{"formula": "MgY2Al", "sg": "P4/mmm", "case": "substitutional Ga impurity at the Al site (GaAl), 1 out of 8", "xc": "SG4", "D(E) averaged from about 0.4 eV below to about 0.4 eV above E_F [states/eV per atom]": 0.732}
{"formula": "Nb3V2C2N3", "sg": "P3m1", "case": "neutral N monovacancy (v_N) (next to 3 Nb and 3 V), periodic cell with 40 atoms", "xc": "HSE", "D(E) averaged from about 0.4 eV below to about 0.4 eV above E_F [states/eV per atom]": 0.376}
{"formula": "LaRh2B2N", "sg": "I4/mmm", "case": "substitutional S impurity at the N site (SN), 1 out of 5", "xc": "HISS", "D(E) averaged from about 0.4 eV below to about 0.4 eV above E_F [states/eV per atom]": 0.115}
{"formula": "Nb2W2S3Se5", "sg": "Pm", "case": "neutral S-on-Se antisite (site 5 of 5), 24-atom cell", "xc": "rev-vdW-DF2", "D(E) averaged from about 0.4 eV below to about 0.4 eV above E_F [states/eV per atom]": 0.448}
{"formula": "La3ScO", "sg": "Pm-3m", "case": "neutral La monovacancy (VLa), periodic cell with 35 atoms", "xc": "r²SCAN", "D(E) averaged from about 0.4 eV below to about 0.4 eV above E_F [states/eV per atom]": 1.005}
{"formula": "Ca2Au9Sn", "sg": "C2/m", "xc": "OFR2", "D(E) averaged from about 0.4 eV below to about 0.4 eV above E_F [states/eV per atom]": 0.373}
{"formula": "SrZn2GaPb", "sg": "Fmm2", "xc": "GGA-PBEsol", "D(E) averaged from about 0.4 eV below to about 0.4 eV above E_F [states/eV per atom]": 0.272}
{"formula": "Mn3CoSi4", "sg": "R3", "case": "substitutional Zn impurity at the Co site (ZnCo), 1 out of 4", "xc": "r²SCAN+rVV10", "D(E) averaged from about 0.4 eV below to about 0.4 eV above E_F [states/eV per atom]": 0.461, "spin polarization near E_F [%]": -42.98, "total magnetization of the cell [μ_B]": 22, "largest atomic spin magnetic moment [μ_B]": 2.334}